Calculated properties

With LDA, we obtain for Ge3Si2C [No. 119] (remark: doubtful) an electronic DOS in a window of about ±0.2 eV centered on the Fermi energy of 0.051 states/eV per atom.
With PBEsol, we obtain for YNi2P2 [No. 139] an electronic DOS in a window of about ±0.2 eV centered on the Fermi energy of 0.298 states/eV per atom, a direction-averaged ωp of 4.179 eV, an in-plane Drude plasma frequency of 4.003 eV, an unscreened plasma frequency along c of 4.511 eV, a direction-averaged resistivity scaling figure of merit (ρ0λ) of 15.17 10⁻¹⁶ Ω m² and a ρλ perpendicular to the c-axis of 16.57 10⁻¹⁶ Ω m².